DFT results

Formula; Space group; System; Method; Remark; ΔE_sub [eV]
Sr2PtPd3 intermetallic; R-3m; Ni incorporated on the Pt sublattice (NiPt), 1 in 4; r²SCAN+rVV10; -; 1.5
Cs2MnSnTe4; P-1; Cu substituting for Mn, 1 in 4; PET-OMat-S (machine-learned potential); -; 0.8
H6AlO4Br; C2/c; S incorporated on the Br sublattice (SBr), 1 in 4; BEEF-vdW; doubtful: it includes the strain energy of another functional's geometry; 2.8
RuCu3Zn4 intermetallic; P4/mmm; Ag incorporated on the Zn sublattice (AgZn), 1 in 16; rev-vdW-DF2; doubtful: it includes the strain energy of another functional's geometry; 0.6
WAs2; C2/m; Bi substituting for As (8-fold site), 1 in 24; vdW-DF-cx; doubtful: it includes the strain energy of another functional's geometry; 1.5
α-SnS; Pnma; Be substituting for Sn, 1 in 16; r²SCAN+rVV10; -; -0.4
Ag2GeS3; Cm; Pb incorporated on the Ag sublattice (PbAg), 1 in 12; PBEsol+D3(BJ); doubtful: it includes the strain energy of another functional's geometry; 0.0
Sr2Au intermetallic; I4/mcm; Zn incorporated on the Au sublattice (ZnAu), 1 in 8; BEEF-vdW; doubtful: it includes the strain energy of another functional's geometry; 1.2